HSE gives a neutral Ca vacancy in CaYNi2As2 in P-3m1 (24-atom cell) a density of states within about 0.4 eV of the Fermi energy of 0.359 states/eV per atom.

GGA-PBEsol predicts that orthorhombic Ce3In2 intermetallic in No. 71 has a ρ of 7.980 g cm⁻³, a nearest-neighbor distance averaged over all atoms of 2.912 Å, a unit cell dimension a of 5.144 Å, a unit-cell parameter b of 7.216 Å, a lattice constant c of 7.288 Å and an average distance from Ce to its 9 nearest neighbors of 3.287 Å.

HSE gives the (100) surface of AgCu4Al2 in I4/mmm (6.0 Å film) (remark: doubtful: the cells may differ in a second way, such as a distortion that only some of them made, so their differences needn't come from the stated change) a density of states within about 0.2 eV of the Fermi energy of 0.270 states/eV per atom.

LDA gives Sb substituting for Ge in BaAu3Ge in C2/m (1 in 6) (remark: doubtful: it includes the strain energy of another functional's geometry) a substitution energy E_sub of 0.23 eV.

r²SCAN gives a (110) slab of orthorhombic cesium potassium silver antimonide (CsKAgSb) in No. 40 (10.2 Å film) a conduction band minimum below the vacuum level of 1.25 eV.

r²SCAN gives Ir3Co5 in I4/mmm a unit cell dimension a of 5.270 Å and a lattice constant c of 7.207 Å.

GGA-PBEsol predicts that Ga substituting for C in Sc2C3N6 in R-3c (1 in 12) has a substitution energy E_sub of 3.52 eV.

SevenNet-l3i5 (machine-learned potential) predicts that the point defect Ga_Mg in zinc-blende magnesium telluride (1 in 16) has a substitution energy E_sub of 1.49 eV.

GGA-PBEsol gives monoclinic Sr2Sb2O2Te3 in No. 12 a formation energy from the elements of -1.40 eV/atom.

HSE predicts that the neutral point defect As_Ga (site 2 of 3) in monoclinic Ga3P2As in No. 9 (36-atom cell) (remark: doubtful) has a calculated largest gap near EF of 0.714 eV.

When undoped HgSe (F-43m) is measured, the band gap is 0.0 eV (zero-gap material). optB88-vdW gives the point defect Te_Se in cinnabar-type mercury selenide in No. 154 (1 in 12) a calculated largest gap near EF of 0.260 eV and a calculated E_LUMO − E_HOMO of 0.260 eV.

r²SCAN predicts that monoclinic manganese titanium sulfide (Mn2TiS4) in No. 12 (remark: doubtful) has an arithmetic mean of the Voigt and Reuss shear moduli of 32.14 GPa, a VRH Young's modulus of 81.72 GPa, a ν (Hill average) of 0.271, a polycrystalline P-wave velocity of 5.236 km s⁻¹, a transverse sound velocity vt of the polycrystalline aggregate of 2.933 km s⁻¹ and a Debye temperature from elastic wave velocities of 369.8 K.

HSE predicts that the (101) surface of Ba3CaMg2 in P4/mmm (8.2 Å film) has a work function φ of 2.55 eV.

r²SCAN+SOC gives the point defect Br_Se (4-fold site) in Chevrel-phase LaMo6Se8 (1 in 16) a density of states within about 0.4 eV of the Fermi energy of 0.296 states/eV per atom.

r²SCAN predicts that monoclinic silver gold gallium antimonide (Ag7AuGa2Sb) in No. 8 has a formation energy from the elements of 0.02 eV/atom.

r²SCAN+rVV10 predicts that Ba3SrNb2O9 in P-3m1 has a calculated largest gap near EF of 3.538 eV and a calculated E_LUMO − E_HOMO of 3.538 eV.

GGA-PBEsol predicts that fergusonite yttrium tantalate(110) in No. 15 (4.7 Å film) has an E_vac − E_VBM of 6.39 eV.

rVV10 predicts that vanadium at the Sn position in trigonal hafnium zirconium tin selenide (HfZr2SnSe8) in No. 164 (1 in 4) has a substitution energy E_sub of -0.47 eV.

MACE-MPA-0 (machine-learned potential) predicts that TiSi2-type RuAl2(010) (10.0 Å film) has a surface energy σ of 1.97 J/m^2.

r²SCAN gives a (100) slab of tetragonal SrAu2Al2 intermetallic in No. 129 (6.7 Å film) a surface energy σ of 0.97 J/m^2.

r²SCAN gives orthorhombic ordered Mg0.5Hg0.5S(100) in No. 33 (3.5 Å film) a conduction band minimum below the vacuum level of 3.56 eV.

PET-OMat-S (machine-learned potential) predicts that the neutral point defect Sc_i in hexagonal Sc6NiGa2 intermetallic in No. 189 (27-atom cell, from the pure elements) has a ΔEf of 1.32 eV.

r²SCAN+rVV10 gives the neutral point defect H_i in tetragonal Sc2IrCo intermetallic in No. 123 (32-atom cell, from the pure elements) a ΔEf of -0.86 eV.

r²SCAN+rVV10 predicts that a (110) slab of orthorhombic LaYNiCu intermetallic in No. 38 (8.5 Å film) has a surface energy σ of 1.10 J/m^2.

SCAN gives orthorhombic KCO2H(100) in No. 63 (5.8 Å film) a calculated E_gap of 5.26 eV.

mBEEF predicts that tetragonal plutonium manganese silicide (PuMn2Si2) in No. 139 (remark: doubtful) has a magnetic moment per atom of 0.18 μB/atom.

r²SCAN predicts that the (11-20) surface of HfZrB4 in P6/mmm (4.7 Å film) has a work function φ of 4.05 eV.

HSE predicts that Y substituting for Ca in CaB2H8 in P42/m (1 in 4) has a lattice constant c of 4.310 Å and a ⟨dNN⟩ (dopant site, 20-fold coordination) of 2.665 Å.

GGA-PBEsol gives inverse Heusler Fe2CoAl(110) (8.0 Å film) a surface energy σ of 2.58 J/m^2.

LDA predicts that trigonal MnIr5Sn6 intermetallic in No. 162 (middle pair) (remark: doubtful: it includes the strain energy of another functional's geometry) has a pair interaction energy E_int (negative values indicate attraction) of -0.387 eV.

SevenNet-l3i5 (machine-learned potential) predicts that the neutral point defect Vac_Co (site 1 of 2) in monoclinic cobalt boride (Co4B3) in No. 15 (42-atom cell, B-rich) has a ΔEf of 0.96 eV.

MS-B86bl gives orthorhombic MoReS3Te in No. 31 (remark: doubtful: it includes the strain energy of another functional's geometry) a formation energy from the elements of -0.31 eV/atom.